r2SCAN meta-GGA gives inverse spinel zinc orthostannate [Imma] (remark: or more) a highest hole effective mass in any crystal direction of 50 m₀.
r2SCAN meta-GGA predicts that tetragonal RbCsS [P4/nmm] has a r2SCAN electronic dielectric constant of 3.45.